{"formula": "1T-HfS2", "sg": "P-3m1", "case": "vanadium (V, which isn't a vacancy) on Hf's site", "xc": "DD-RSH-CAM", "remark": "less sure for a partly filled d or f shell; a charge may not be stable; this method missed its lab check", "(2−/−) CTL above the VBM [eV]": 1.89, "(2−/−) CTL below the CBM [eV]": 0.18}
{"formula": "zinc-blende BP", "sg": "F-43m", "case": "Ir on B's site", "xc": "HSE", "remark": "spin-orbit coupling matters here, and is left out; less sure for a partly filled d or f shell", "(0/+) CTL above the VBM [eV]": 0.81, "(0/+) CTL below the CBM [eV]": 1.15, "(−/0) CTL above the VBM [eV]": 1.84, "(−/0) CTL below the CBM [eV]": 0.12}
{"formula": "ordered Mg0.75Cd0.25Te", "sg": "P-43m, no. 215", "case": "point defect Ta_Mg, ordered alloy", "xc": "r2SCAN+rVV10 with HSE06 band edges", "remark": "spin-orbit coupling matters here, and is left out; less sure for a partly filled d or f shell; the host's gap may be too narrow", "(+/2+) CTL above the VBM [eV]": 0.74, "(+/2+) CTL below the CBM [eV]": 2.01, "(0/+) CTL above the VBM [eV]": 2.24, "(0/+) CTL below the CBM [eV]": 0.51, "(−/0) CTL above the VBM [eV]": 2.57, "(−/0) CTL below the CBM [eV]": 0.19}
{"formula": "anatase TiO2", "case": "point defect Co_Ti, N↑ − N↓ equivalent to 2 μB at q = +1 and 1 μB at q = 0", "xc": "r²SCAN", "remark": "the same atoms are lower as another defect; the host itself traps this carrier about as well; this method missed its lab check", "(0/+) CTL above the VBM [eV]": 0.46, "(0/+) CTL below the CBM [eV]": 2.06}
{"formula": "beta-Si3N4", "case": "V_N-H_i, N site, CN = 3 (Si), d_avg = 1.73 Å, M = 1 μB (q = +1), 0 μB (q = 0), metastable at q = +1", "xc": "r²SCAN", "remark": "one charge is never the lowest (negative U); this method missed its lab check", "(0/+) CTL above the VBM [eV]": 0.24, "(0/+) CTL below the CBM [eV]": 4.75}
{"formula": "ZnTe", "sg": "F-43m", "case": "interstitial Fe", "xc": "r2SCAN+rVV10 with HSE06 band edges", "remark": "a lower state may be missing; spin-orbit coupling matters here, and is left out; less sure for a partly filled d or f shell; a charge may not be stable", "(+/2+) CTL above the VBM [eV]": 0.18, "(+/2+) CTL below the CBM [eV]": 2.15}
{"formula": "interstitially incorporated Ru in amorphous SrTiO3", "case": "averaged over the lowest-energy site in each cell", "xc": "PBEsol on r2SCAN geometries", "remark": "not checked against measurements; a learned potential made the glass; this method may prefer other sites", "(3+/4+) CTL above the VBM [eV]": 0.87, "(2+/3+) CTL above the VBM [eV]": 1.37, "(+/2+) CTL above the VBM [eV]": 1.48}
{"formula": "luzonite Ga3AlAs4", "sg": "P-43m", "case": "H on As's site, an ordered alloy", "xc": "HSE", "(0/2+) CTL above the VBM [eV]": 0.69, "(0/2+) CTL below the CBM [eV]": 0.98, "(2−/0) CTL above the VBM [eV]": 1.20, "(2−/0) CTL below the CBM [eV]": 0.47}
{"formula": "wurtzite GaN", "case": "Cd_Ga-V_Ga, N↑ − N↓ equivalent to 2 μB at q = +2 and 1 μB at q = +1", "xc": "r²SCAN", "remark": "the same atoms are lower as another defect; one charge would lose its carrier to a band; this method missed its lab check", "(+/2+) CTL above the VBM [eV]": -0.03, "(+/2+) CTL below the CBM [eV]": 2.39}
{"formula": "ordered Sc0.125Al0.875N", "sg": "Cm, no. 8", "case": "point defect Pd_Sc, ordered alloy", "xc": "r2SCAN with HSE06 band edges", "remark": "less sure for a partly filled d or f shell; the host's gap may be too narrow", "(+/2+) CTL above the VBM [eV]": 0.83, "(+/2+) CTL below the CBM [eV]": 4.51, "(0/+) CTL above the VBM [eV]": 1.64, "(0/+) CTL below the CBM [eV]": 3.71, "(−/0) CTL above the VBM [eV]": 3.01, "(−/0) CTL below the CBM [eV]": 2.33}
{"formula": "rutile GeO2", "case": "point defect Se_O", "xc": "G0W0@r2SCAN + r2SCAN relaxation energies", "remark": "the host's gap may be too narrow; not converged with the cell's size; not checked against measurements", "(0/+) CTL above the VBM [eV]": 1.97}
{"formula": "ordered In0.75Al0.25As", "sg": "P-43m, no. 215", "case": "point defect Au_In, ordered alloy", "xc": "G0W0@r2SCAN + r2SCAN+rVV10 relaxation energies", "remark": "spin-orbit coupling matters here, and is left out; less sure for a partly filled d or f shell; a charge may not be stable; not converged with the cell's size; not checked against measurements", "(2−/−) CTL above the VBM [eV]": 1.01}
{"formula": "ordered Ga0.25Al0.75P", "sg": "P-43m, no. 215", "case": "point defect F_P, ordered alloy", "xc": "HSE", "(0/2+) CTL above the VBM [eV]": 1.08, "(0/2+) CTL below the CBM [eV]": 1.23}
{"formula": "monoclinic HfO2", "sg": "P2_1/c, no. 14", "case": "Sn_Hf-Y_Hf, most stable configuration of each charge state", "xc": "HSE", "remark": "not checked against measurements", "(−/0) CTL above the VBM [eV]": 0.64, "pressure dependence of the (0/-1) level above EV, d(ET − EV)/dP [meV/GPa]": -7, "linear pressure coefficient of E_CBM − ε(0/-1) [meV/GPa]": 7}
{"formula": "4H-SiC", "sg": "P63mc", "case": "Si on C's site next to a vacancy of C, in its lowest form at each charge", "xc": "r²SCAN", "remark": "not checked against measurements", "(+/2+) CTL above the VBM [eV]": 0.84, "pressure dependence of the (+2/+1) level above EV, d(ET − EV)/dP [meV/GPa]": -7, "linear pressure coefficient of E_CBM − ε(+2/+1) [meV/GPa]": 9}
{"formula": "WO3", "sg": "P2_1/c, no. 14", "case": "point defect Mn_i", "xc": "r2SCAN with HSE06 band edges", "remark": "a lower state may be missing; less sure for a partly filled d or f shell; a charge may not be stable; the host's gap is unsure", "(3+/4+) CTL above the VBM [eV]": 1.77, "(3+/4+) CTL below the CBM [eV]": 1.34, "(2+/3+) CTL above the VBM [eV]": 1.82, "(2+/3+) CTL below the CBM [eV]": 1.28}
{"formula": "wurtzite AlN", "case": "S_N-V_Al, most stable configuration of each charge state", "xc": "HSE", "remark": "not checked against measurements", "(2−/−) CTL above the VBM [eV]": 2.49, "pressure dependence of the (-1/-2) level above EV, d(ET − EV)/dP [meV/GPa]": 5, "linear pressure coefficient of E_CBM − ε(-1/-2) [meV/GPa]": 38}
{"formula": "rock salt MgO", "case": "Sc_Mg-V_Mg, most stable configuration of each charge state", "xc": "DD-r2SCAN", "remark": "not checked against measurements", "(−/0) CTL above the VBM [eV]": 1.86, "pressure dependence of the (0/-1) level above EV, d(ET − EV)/dP [meV/GPa]": 2, "linear pressure coefficient of E_CBM − ε(0/-1) [meV/GPa]": 63}
{"formula": "CuAu-type In0.5Ga0.5As", "case": "point defect Nb_Ga, chemically ordered alloy, most stable configuration at every charge state", "xc": "r²SCAN", "remark": "not checked against measurements", "(0/+) CTL above the VBM [eV]": 0.30, "pressure dependence of the (+1/0) level above EV, d(ET − EV)/dP [meV/GPa]": -5, "linear pressure coefficient of E_CBM − ε(+1/0) [meV/GPa]": 101}
{"formula": "an extra Mo atom in amorphous Ga2O3", "case": "mean over cells' lowest sites", "xc": "PBEsol on r2SCAN geometries", "remark": "not checked against measurements; a learned potential made the glass; charge or spin leaves the guest in some cells; this method may prefer other sites; an electronic state is unsure; a charge between them is left out, as it didn't stay on the guest; inside a band", "(0/3+) CTL above the VBM [eV]": 2.20}
{"formula": "clausthalite (PbSe)", "case": "point defect In_Pb", "xc": "r2SCAN+rVV10 with HSE06 band edges", "remark": "spin-orbit coupling matters here, and is left out; this method missed its lab check", "(−/+) CTL above the VBM [eV]": 0.57, "(−/+) CTL below the CBM [eV]": 0.15}
{"formula": "2H-MoTe2", "case": "point defect Li_Mo", "xc": "r2SCAN+rVV10 with HSE06 band edges", "remark": "not converged with the cell's size; a charge may not be stable", "(0/+) CTL above the VBM [eV]": 0.04, "(0/+) CTL below the CBM [eV]": 1.15}
{"formula": "CaF2", "sg": "Fm-3m", "case": "La on Ca's site next to a vacancy of F, in its lowest form at each charge", "xc": "HSE", "remark": "not checked against measurements", "(−/0) CTL above the VBM [eV]": 8.87, "pressure dependence of the (0/-1) level above EV, d(ET − EV)/dP [meV/GPa]": 37, "linear pressure coefficient of E_CBM − ε(0/-1) [meV/GPa]": 39}
{"formula": "baddeleyite (ZrO2)", "case": "Y_Zr-Y_Zr, most stable configuration of each charge state", "xc": "HSE", "remark": "the pair may not be bound; its two charges lie on unlike sites or axes; not checked against measurements", "(2−/0) CTL above the VBM [eV]": 1.17, "pressure dependence of the (0/-2) level above EV, d(ET − EV)/dP [meV/GPa]": 5, "linear pressure coefficient of E_CBM − ε(0/-2) [meV/GPa]": -8}